r²SCAN+D3(BJ) predicts that the (11-20) surface of TiCuAl2 (R-3m) (7.1 Å film) (remark: doubtful: it includes the strain energy of another functional's geometry) has a surface energy of 1.7 J/m2.
rev-vdW-DF2 gives Si_S in tungstenite (tungsten disulphide) (P63/mmc) (1 in 16) (remark: doubtful) a net spin moment of the cell of 0.367 μB and a largest spin moment on one atom of 0.092 μB.
HISS gives P_O (2-fold site) in InSeO3F (P21/m) (1 in 12) a calculated widest gap near the Fermi level of 2.474 eV, a calculated gap between filled and empty levels of 2.474 eV, a net spin moment of the cell of 1 μB and a largest spin moment on one atom of 0.467 μB.
PET-OMAD-S (machine-learned potential) gives the (101) surface of VMo2B2 (P4/mbm) (8.2 Å film) a surface energy of 3.7 J/m2.
SCAN gives Ti6Rh7Al16 (Fm-3m) a density of states within about 0.4 eV of the Fermi level of 0.543 states/eV per atom.
HSE06 gives the (100) surface of CaYZn4 (Immm) (6.6 Å film) a calculated band gap of 0.0 eV.
r2SCAN predicts that Ir_Co in ScHfRuCo (F-43m) (1 in 8) (remark: doubtful: the cells may be in different spin or electronic states, so their differences needn't come from the stated change) has a density of states within about 0.4 eV of the Fermi level of 0.360 states/eV per atom and a net spin moment of the cell of 3.058 μB.
MS0 predicts that O_F (next to 1 Na and 2 Y) in NaLiY2F8 (Cmcm) (1 in 16) has a net spin moment of the cell of 1 μB and a largest spin moment on one atom of 0.710 μB.
HSE03 predicts that the (100) surface of Sc5GeTe4 (I4/m) (13.7 Å film) has a calculated band gap of 0.0 eV.
HISS predicts that Tl_Pb in a sheet of PbZnSeTe (1 in 9) (remark: doubtful) has an ionization energy of 6.3 eV.
r2SCAN predicts that the (010) surface of Nb2W2Mo (Fmm2) (9.0 Å film) has a work function of 4.6 eV.
HSE06 predicts that Mg2Hf3ZrIn2 (Fmmm) has a density of states within about 0.4 eV of the Fermi level of 0.652 states/eV per atom and an energy of mixing from MgZr2In and MgHf2In in the P4/mmm structure of -3.081 meV/atom.